Calculated properties

According to r²SCAN, pyrite-type PbO2 (Pa-3) (uniaxial strain ε = +3% along [001]) has a crystallographic density Dx of 10.12 g/cc, a mean distance to the closest neighbouring atom of 2.181 angstrom, a shortest O nearest-neighbour distance of 2.181 angstrom, a maximum distance from O to its first-shell neighbors of 2.232 angstrom and an average transverse strain of -0.996 %. Experiment gives unstrained PbO2 (plattnerite, P42/mnm) a density of 9.42 g/cm³ (natural mineral).
At the r²SCAN level, intermetallic Ni12AlAgCu2 (P-1) shows a net spin moment of 0.4 μ_B/atom.
At the r²SCAN level, the strontium tin fluoride Sr3SnF2 (Cmcm) (at p = 1 GPa) shows a strong optical absorption onset E_onset at 10 μm⁻¹ of 1.623 eV, a reflectivity R(λ = 589 nm) of 43.57 %, an optical constant n at 589 nm of 2.995, a k at 589 nm of 2.295, an optical constant n at 193 nm of 0.928 and a k at 193 nm of 1.009.
According to PBEsol, intermetallic RuNiPtTi (F-43m) has a DOS near EF (about ±0.2 eV) of 1.445 states/eV per atom, an average Fermi velocity of 1.783 10⁵ m/s, a spin polarisation in the vicinity of the Fermi level of -0.13 % and a largest atomic spin magnetic moment of 0.558 μB.
At the MACE-MPA-0 (machine-learned potential) level, the hafnium cobalt selenide Hf6CoSe2 (P-62m) (remark: without LO-TO splitting) shows a highest Γ-point phonon frequency of 200 cm-1.
At the r²SCANh level, AgSc2AsSe2 (I-4m2) shows a calculated smallest valence-to-conduction band gap at the same k-point of 2.447 eV.
According to HSE12, the niobium palladium silicide NbPdSi (Pnma) ((001) biaxial strain, ε∥ = +2%, ε⊥ = 0) has a calculated bandgap energy of 0.0 eV.
At the SevenNet-l3i5 (machine-learned potential) level, Ba2IrCoCd4 (Amm2) (remark: without LO-TO splitting) shows a highest Γ-point phonon frequency of 153 cm-1.